First-principles data

manganese(IV) chloride (C2/c), neutral vacancy on the manganese sublattice, 30-atom cell, Mn-rich by SevenNet-0 (machine-learned potential) (remark: doubtful: it includes the strain energy of another functional's geometry) → formation energy 4.82 eV
Sn₃NbS₈, neutral antisite niobium on the tin sublattice (site 1 of 2) in a sheet, 36-atom cell by DFT (r2SCAN) → height between the outermost atoms 3.133 Å, mean outward shift of the defect site's first shell of neighbours -0.059 Å, largest shift of a host atom 0.413 Å
WTa₂HfC₄ (R3m) by TPSS (remark: doubtful: it includes the strain energy of another functional's geometry) → formation energy -0.63 eV/atom
(110) RuMn₄Hf₅ surface (P4/mmm), 4.4 Å film by DFT (r2SCAN) → magnetic moment 1.03 μB/atom
W2ReS5Se (Cm) by r2SCAN+D3(BJ) → lattice constant a 16.79 Å, lattice constant b 3.172 Å, lattice constant c 6.456 Å, density 7.981 g/cm³, mean distance to the nearest neighbour 2.397 Å, β of the conventional cell 106.3 °
(110) ferrous fluoride surface (C2/m), 3.7 Å film by DFT (PBEsol) (remark: not the ground state) → magnetic moment 1.33 μB/atom
GaRh₃Y₂Ge₄ (P4̄m2), lead dopant on a gallium site, 1 in 4 by DFT (PBEsol) → substitution energy 1.44 eV
RuSr₂NaO₆ (P2₁/c), neutral antisite strontium on the sodium sublattice, 40-atom cell by PBEsol+DMFT → largest lasting moment of a d shell in the paramagnet 0.964 μB, largest instantaneous moment of a d shell 1.869 μB
(110) CoSnGe surface (F4̄3m), 18.7 Å film by r2SCAN+rVV10 → surface energy 1.27 J/m2
Pd₁₃Pt₃ (Amm2), neutral vacancy on the palladium sublattice (site 6 of 7), 32-atom cell, Pt-rich by DFT (r2SCAN) → formation energy 1.07 eV
TiHf₂N₂ (C2/m), carbon dopant on a nitrogen site (next to 5 Hf and 1 Ti), 1 in 12 by rev-vdW-DF2 → density of states within about 0.4 eV of the Fermi level 0.447 states/eV per atom
CrCs₄S₄ (I4̄2m) by DFT (PBEsol) → largest spin moment on one atom 1.851 μB
(101̄0) Nb₃Ti₃GeSi₂ surface (P6̄2m), 11.8 Å film by DFT (PBEsol) → surface energy 2.74 J/m2
In3AlP2As2 (P3m1), neutral As vacancy (next to 4 In), 32-atom cell, from the pure elements by SCAN+rVV10 (remark: doubtful: it includes the strain energy of another functional's geometry) → formation energy 2.40 eV
calcium digermanide (P3̄m1), neutral vacancy on the germanium sublattice (site 3 of 4), 36-atom cell, Ge-rich by hybrid DFT (HSE06) (remark: doubtful: it includes the strain energy of another functional's geometry) → formation energy 2.33 eV
SrZn3 (R-3m), (11-20) surface, 8.6 Å film by DFT (PBEsol) → surface energy 0.87 J/m2